Simulation summary

## tetragonal Nb3Te2 (No. 139)
PBEsol+DMFT at 600 K with a fixed double counting results
magnetic-ion contribution to the states at the poorer edge of the DMFT gap (0 if there is no gap or a wide band sets it): 0.00 %

## triclinic Li3MoO4 (No. 2)
HSE results
computed minimum direct band gap: 2.09 eV
computed energy gap including spin-orbit interaction: 1.97 eV

## orthorhombic BeGeN2 (No. 33)
r2SCAN+rVV10 results
volume: 9 Å3/atom

## orthorhombic Bi2Se6Sn3 (No. 62)
HSE results
computed band gap: 0.6 eV